ordered Hf0.5Zr0.5 (space group No. 187) was studied in DFT-LDA, where its electronic density of states near the Fermi level (within about 0.2 eV) equals 0.925 states/eV per atom and its ⟨vF⟩ equals 3.143 10⁵ m/s. magnesium chloride (space group No. 58) was studied in HSEsol, where its calculated bandgap energy equals 6.30 eV. When MgCl2 (R-3m) is measured, the band gap is 9.2 eV.